Simulation summary

[HSE06] 4H-carborundum, carbon vacancy paired with fluorine substituting for carbon, 4H polytype, charge 0, spin 1/2, on the quasi-cubic site of C and the quasi-cubic site of C, about C1 symmetry, nucleus: Si with 4 C at 1.87 to 1.89 Å, 2.9 Å from the atom with the most spin (remark: the isotropic part lacks core polarization): A_iso(²⁹Si) = -32.9 MHz, anisotropic part b of the silicon-29 hyperfine interaction (where A∥ = a + 2b) = -1.84 MHz
[PBEsol on HSE06 geometries] diamond cubic Si [Fd-3m], S on Si's site next to interstitial O, charge +1, spin 1/2, about C1 symmetry, nucleus: Si with 4 Si at 2.35 to 2.36 Å, 3.65 Å from the atom with the most spin (remark: the isotropic part lacks core polarization): A_iso(²⁹Si) = -25.1 MHz, anisotropic part b of the silicon-29 hyperfine interaction (where A∥ = a + 2b) = -1.85 MHz
[DD-PBE0 on HSE06 geometries] alpha-quartz silicon(IV) oxide [P3221, trigonal], fluorine substituting for oxygen paired with aluminum substituting for silicon, charge -1, spin 1/2, about C1 symmetry, nucleus: Si with 3 O at 1.63 to 1.65 Å, with the most spin (remark: this charge is never the stable one; the isotropic part lacks core polarization): A_iso(²⁹Si) = -1257 MHz, anisotropic part b of the silicon-29 hyperfine interaction (where A∥ = a + 2b) = -52.7 MHz
[HSE06] beta-Si3N4 [P63/m], Ti on Si's site, charge -1, spin 1/2, about Cs symmetry, nucleus: Si with 4 N at 1.68 to 1.76 Å, 3.0 Å from the atom with the most spin, mean of 2 alike (remark: the isotropic part lacks core polarization): A_iso(²⁹Si) = -16.4 MHz, anisotropic part b of the silicon-29 hyperfine interaction (where A∥ = a + 2b) = 0.52 MHz
[DD-PBE0 on HSE06 geometries] sinoite (disilicon dinitride oxide), nitrogen-on-oxygen antisite, charge 0, spin 1/2, about Cs symmetry, nucleus: Si with 4 N at 1.70 to 1.72 Å, 1.7 Å from the atom with the most spin, mean of 2 alike (remark: the isotropic part lacks core polarization): A_iso(²⁹Si) = 34.2 MHz, anisotropic part b of the silicon-29 hyperfine interaction (where A∥ = a + 2b) = -0.92 MHz